Task: estimate the BLYP result for hexagonal LaH3O3 (0001) (5.7 Å thick film).
Answer: valence band maximum below the vacuum level 5.23 eV

Task: estimate the SevenNet-0 (machine-learned potential) result for a neutral Br vacancy in RbBrCl2 (P63/mmc, No. 194) (32-atom cell, μ_i = μ_i(pure element)).
Answer: defect formation enthalpy ΔH_f 0.41 eV

Task: estimate the HSE06 result for KMgSbCl6 (P312, No. 149).
Answer: lattice parameter along the a axis 6.747 Å, lattice constant c 6.942 Å, density ρ 2.414 g cm⁻³, average distance from each atom to its closest neighbor 2.611 Å and smallest interatomic separation 2.520 Å

Task: estimate the PBEsol result for an Er-on-Gd substitution in gadolinium vanadate (GdVO4) (I41/amd, No. 141) (on 1 of 6 sublattice sites).
Answer: net spin magnetisation per cell 38 Bohr magnetons and maximum local spin moment 6.810 Bohr magnetons

Q: What does LDA give for the (110) face of TaIr intermetallic (P4/mmm, No. 123) (4.0 Å thick film)?
A: The calculated energy band gap is 0.00 eV.

Task: estimate the HSEsol result for the (100) face of barium mercury antimonide (Ba2HgSb2) (Cmc21, No. 36) (9.7 Å thick film).
Answer: E_vac − E_CBM 2.72 eV

Q: What does LDA give for a Sn-on-Sb substitution in scandium titanium bismuth antimonide (Sc2Ti2BiSb) (I4mm, No. 107) (on 1 of 5 sublattice sites)?
A: The N(E) within ~0.4 eV of E_F is 1.194 states/eV per atom.

Q: What does PBEsol give for FePt3Ga (C2/c)?
A: The average volume per atom is 14.3 A^3/atom.

Task: estimate the PBEsol result for Z-phase NbCrN (101) (5.5 Å thick film).
Answer: N(E) within ~0.2 eV of E_F 0.814 states/eV per atom

Q: What does r2SCAN give for a W-on-Pt substitution in L10 NiPt (on 1 of 16 sublattice sites)?
A: The N(E) within ~0.4 eV of E_F is 1.026 states/eV per atom, the DOS spin polarization near E_F is -49.98 %, the net spin magnetisation per cell is 15.92 Bohr magnetons and the maximum local spin moment is 0.890 Bohr magnetons.

Task: estimate the PBEsol result for the (110) face of Sc5AuCu4 intermetallic (P4/mmm, No. 123) (9.2 Å thick film).
Answer: E_vac − E_F 3.57 eV

Q: What does HSE06 give for a neutral Ta vacancy (next to 4 Ta and 4 Ti) in TiTa3 (P4/mmm) (32-atom cell)?
A: The N(E) within ~0.4 eV of E_F is 1.138 states/eV per atom.

Q: What does r2SCAN give for NbS (P3m1)?
A: The N(E) within ~0.4 eV of E_F is 0.571 states/eV per atom.

Q: What does r2SCAN+SOC give for a Cd-on-Ga substitution in SrMgZnGa2 intermetallic (I-4m2, No. 119) (on 1 of 10 sublattice sites) (remark: doubtful: it includes the strain energy of another functional's geometry)?
A: The ΔE_sub is 0.59 eV.

Q: What does MACE-MPA-0 (machine-learned potential) give for a Pb-on-Na substitution in sodium silver phosphide (Na2AgP) (Cmcm, No. 63) (on 1 of 16 sublattice sites)?
A: The ΔE_sub is 1.00 eV.

Task: estimate the LDA result for strontium bismuth oxide (Sr5Bi2O2) (P4/mmm, No. 123).
Answer: calculated maximum gap around the Fermi energy 0.485 eV and calculated energy of the lowest unoccupied state relative to the highest occupied state 0.485 eV